Q: What does HSE give for the (100) surface of InGa4As5 [I-4] (18.2 Å film)?
A: The ionization energy is 5.31 eV.

Q: What does r2SCAN+rVV10 give for an isolated sheet of Ge₂NBr [#31] (2-layer slab)?
A: The ionization energy is 5.41 eV.